Calculated properties

Within rev-vdW-DF2, migration of the C atom deeper into Rh at its (100) surface (1.7 C atoms/nm², from its most stable site up to 2.15 Å deep to that 2.15 to 4.3 Å deep) is found to have a ZPE-uncorrected overall barrier of 1.75 eV, a change in the energy barrier on including zero-point energy of -0.01 eV and a rate prefactor ν at 300 °C of 7.1e+12 s⁻¹.

silicon–oxygen bond rupture by OH⁻ together with N(CH₃)₄⁺ in water for the Si(OSiH₃)₂(CH₃)–OSiH₃ cluster representing a low-k organosilicate (3 further explicit waters, etchant at 1 mol/L, its parts already together, associative path) was studied in ωB97M-V/SMD//B3LYP-D4 (remark: this method missed its lab check), where its ΔE_elec of the reactant complex vs. separated reactants equals -37.2 kJ mol⁻¹, its electronic energy of the first transition state (Si-O bond formation) relative to the separated reactants equals -24.8 kJ mol⁻¹, its electronic energy of the adduct intermediate relative to the separated reactants equals -72.4 kJ mol⁻¹, its ΔE(TS2, Si–O cleavage) relative to separated reactants equals -52.6 kJ mol⁻¹ and its product complex (PC) electronic energy relative to infinitely separated reactants equals -80.7 kJ mol⁻¹.

ruthenium thermal ALD on the Ru(0001) surface with alternating exposures to Ru(C₆H₆)(trimethylenemethane) and CH₃OH (doses: 10 Pa for 2 s then 100 Pa for 10 s, with 5 s purges, tmm: trimethylenemethane) was studied in a mean-field microkinetic model on rev-vdW-DF2 (worse than guessing on published processes) (remark: this model missed its lab check; the model has no sink for the precursor's carbon, so any that stays limits growth; no growth of Ru, with solid C favoured; that may be false, as this functional puts deposition too far uphill), where its net Ru loading per cycle at T = 100 °C equals 0.00 atoms/nm², its net Ru loading per cycle at T = 200 °C equals 0.00 atoms/nm², its net Ru loading per cycle at T = 300 °C equals 0.00 atoms/nm² and its net Ru loading per cycle at T = 400 °C equals 0.00 atoms/nm².

Within rev-vdW-DF2//r2SCAN+rVV10, the reaction Mo(cht)(CO)3 → Mo(cht)(CO)2* + CO (Mo(cht)(CO)3 = tricarbonyl(cycloheptatriene)molybdenum) on amorphous SiO₂ with a methylated surface, used as a model of SiOCH, having 2.8 Si-CH₃ and 1.4 OH per square nanometer (1.45 nm² cell) (remark: not checked against measurements; one patch of a glass that a learned potential made; the slab may have a lower form) is found to have an energy change of reaction from isolated reactants to adsorbed products of 0.94 eV, a ΔE, separated reactants → separated products of 1.08 eV and a desorption energy E_des of the gas-phase product of 0.14 eV.